Computed values

DFT (LDA) run on W3Ge2Si4 in Cm, #8 finished: volume = 14 Å³/atom
MACE-MPA-0 (machine-learned potential) run on Ni5S8 in C2/m, #12, (001) in-plane biaxial strain of -2% finished: energy relative to the unstrained cell = 5.194 meV/atom, mean in-plane stress, positive in tension = -2.678 GPa